We ran PBEsol on hexagonal ordered ScGa₀.₅Al₀.₅O₃ (P6̄m2) (under biaxial strain of -3.6% in the (0001) plane) and found that its me* is 0.58 m_0.
We ran GFN1-xTB (tight binding) on monoclinic SnSi₁₁ (Cm) (remark: without LO-TO splitting) and found that its ω_max(Γ) is 494 cm⁻¹.
We ran vdW-DF-C09 on ZrWMo (Imma) (+0.5% biaxial strain in the (001) plane) and found that its mean atomic volume is 18.2 Å^3/atom.
When trigonal ordered InTe₀.₂₅Se₀.₅S₀.₂₅ (P3m1) (ordering with P3m1 symmetry, 12% of pairs unlike) is calculated with PBE+D3(BJ), the enthalpy of formation is -0.43 eV per atom.
We ran CHGNet 0.3.0 (machine-learned potential) on a sheet of NbSn3S8 (+1% biaxial strain in its plane) and found that its E_strained − E_unstrained is 1.010 meV/atom and its mean in-plane 2D stress (positive = tensile) is 0.403 N/m.
When BiF5 (I4/m) is calculated with PBE+D3(BJ), the Voigt–Reuss–Hill shear modulus is 13.24 GPa, the isotropic Young's modulus in the Voigt–Reuss–Hill (VRH) scheme is 32.02 GPa, the elastic tensor component C11 is 14.46 GPa, the elastic tensor component C12 is 6.05 GPa and the elastic tensor component C13 is 3.02 GPa.
When TiSiO4 (F-43m) is calculated with SevenNet-l3i5 (machine-learned potential), the mean atomic volume is 21.0 Å^3/atom.
When monoclinic CuGaW₂O₈ (P2) (-2% strain applied along the [100] axis) is calculated with PBE, the maximum distance from O to its first-shell neighbors is 2.236 Å and the avg. transverse strain εT is 0.602 %.
We ran PBE0@PBE on tetragonal ordered LiBa₀.₅Sr₀.₅Cl₃ (P4/mmm) and found that its computed lowest direct bandgap is 6.538 eV.
We ran PBE+U on orthorhombic Na₂TiCr₂O₇ (Fmmm) and found that its mean atomic volume is 11.4 Å^3/atom.
When trigonal ordered Mg₀.₂₅Cd₀.₅Zn₀.₂₅O (P3m1) (under biaxial strain of -4.5% in the (0001) plane) is calculated with HSEsol, the computed lowest direct bandgap is 1.144 eV.
When trigonal ScSnGeSbSe₅ (P3m1) is calculated with r2SCAN0, the computed lowest direct bandgap is 1.652 eV.
We ran PBE on monoclinic NaCu₃S₂ (C2/m) and found that its me* is 0.19 m_0.
When monoclinic HfPtSe₄ (C2/m) (cell parameters taken from TiPtSe₄) is calculated with rev-vdW-DF2, the computed VBM–CBM gap is 0.00 eV.
When trigonal ZrWS₃Se (P3m1) is calculated with GFN1-xTB (tight binding) (remark: doubtful: it relaxed to a cell whose proportions differ from the given one's by over 8%), the electronic density of states near the Fermi level (within about 0.2 eV) is 0.221 states/eV per atom, the Voigt–Reuss–Hill shear modulus is 23.64 GPa, the isotropic Young's modulus in the Voigt–Reuss–Hill (VRH) scheme is 62.31 GPa, the elastic tensor component C11 is 144.5 GPa, the elastic tensor component C12 is 53.41 GPa and the elastic tensor component C13 is 17.87 GPa.
When hexagonal Ru₃Co (P6̄m2) is calculated with PBEsol, the mean atomic volume is 12.7 Å^3/atom.